{"formula": "TaNb5C2N4", "sg": "C2/m", "case": "-1.6% biaxial strain in the (010) plane", "xc": "PET-OMAD-S (machine-learned potential)", "volume [Å³ per atom]": 10.5}
{"formula": "Li4Zn2SiGeO8", "sg": "Pm, #6", "xc": "DFT-r2SCAN", "theoretical smallest direct gap [eV]": 4.201}
{"formula": "Cu3In2AlO6", "sg": "C2/m, #12", "case": "pressure: 6 GPa", "xc": "DFT-PBE", "remark": "doubtful: the result may have an error that comes from the set-up or the analysis", "longest distance from O to its first shell of neighbours [Å]": 2.173}
{"formula": "SnPtS4", "sg": "C2/m, #12", "xc": "PBE+D3(BJ)", "lattice constant a [Å]": 12.91, "lattice constant b [Å]": 3.607, "lattice constant c [Å]": 12.45, "density [g/cm³]": 5.869, "mean distance to the nearest neighbour [Å]": 2.446, "β of the conventional cell [°]": 120.4}
{"formula": "In5GaAl2P6Sb2", "sg": "Pm, #6", "xc": "DFT-r2SCAN", "energy of formation [eV per atom]": -0.33}
{"formula": "Bi4S3Te3", "case": "sheet, +1.6% biaxial strain in its plane", "xc": "DFT-PBEsol", "remark": "doubtful", "hole mass (harmonic mean over directions) [m_e]": 0.277}
{"formula": "Li2Co3TaO8", "sg": "R-3m", "xc": "PET-OMat-S (machine-learned potential)", "remark": "without LO-TO splitting", "top optical phonon [cm⁻¹]": 703}
{"formula": "MgZnPI", "sg": "P3m1, #156", "case": "pressure: 8 GPa", "xc": "DFT-PBE", "volume [Å³ per atom]": 23.9}
{"formula": "CdGeNAs", "sg": "P3m1", "xc": "PET-MAD-S 1.6 (machine-learned potential)", "volume [Å³ per atom]": 19.5}
{"formula": "ordered Sn2.5Ge0.5C2", "sg": "R3m, #160", "xc": "DFT-r2SCAN", "remark": "doubtful: it includes the strain energy of another functional's geometry", "energy of formation [eV per atom]": 0.73}
{"formula": "Re3Fe3Pt2", "sg": "Amm2, #38", "xc": "PET-OMat-S (machine-learned potential)", "shear modulus (Hill average) [GPa]": 119.3, "Young's modulus (Hill average) [GPa]": 289.2}
{"formula": "ZrSi3C4", "sg": "P3m1, #156", "xc": "DFT-PBEsol", "theoretical smallest direct gap [eV]": 0.498}